DFT results

- low-density a-InGaZnO₄ model with ρ = 5.53 g·cm⁻³, Zn atom (bonded to 4 O at 1.91 to 1.97 Å), sample 1, generated by quenching, no defect introduced: DFT (r2SCAN) (remark: such values missed their lab check; a learned potential made the glass) ⁶⁷Zn C_Q 43.0 MHz, quadrupolar asymmetry parameter ηQ 0.30